Calculated properties

cubic gallium aluminum phosphide GaAl$_{3}$P$_{4}$ in P$\bar{4}$3m, No. 215, Ni-on-Ga substitution, ordered alloy
functional: r2SCAN with HSE06 band edges
remark: less sure for a partly filled d or f shell; this method missed its lab check
(0/-) level relative to the valence band maximum: 1.07 eV
(0/-) level's depth below the conduction band minimum: 1.24 eV

Al/Cu-terminated η2-CuAl(001) (axes b < c < a) with adsorbed cyclo[CH$_{2}$CH$_{2}$CH$_{2}$CH$_{2}$CH$_{2}$CH$_{2}$CH$_{2}$CH]
functional: RPBE//rev-vdW-DF2
remark: the same calculation in rev-vdW-DF2 missed its lab check
formation energy w.r.t. CH$_{4}$(g) + H$_{2}$(g): 7.42 eV

gaseous Co(vtms)(CO)(NO), name: carbonyl(nitrosyl)(vinyltrimethylsilane)cobalt
functional: G0W0@ωB97X-D3(BJ)//ωB97X-D3(BJ)
remark: not checked against measurements; spin-contaminated
vertical ionization energy from occupied level 19 (counted from the HOMO, degenerate levels as one): 14.7 eV
vertical ionization energy from occupied level 20 (counted from the HOMO, degenerate levels as one): 15.0 eV
vertical ionization energy from occupied level 21 (counted from the HOMO, degenerate levels as one): 15.3 eV
vertical ionization energy from occupied level 22 (counted from the HOMO, degenerate levels as one): 15.4 eV
vertical ionization energy from occupied level 23 (counted from the HOMO, degenerate levels as one): 15.4 eV
vertical ionization energy from occupied level 24 (counted from the HOMO, degenerate levels as one): 15.5 eV

clean Al(111) surface after addition of 3.6 O/nm², recoil ejection of O from the surface, 0.83 nm² slab at 0 K, outermost O with 3 bonds to substrate Al, launched at 9.299 eV along the outward normal, single run
functional: r2SCAN molecular dynamics
height of the O atom above its initial position at 68.94 fs: 3.52 angstrom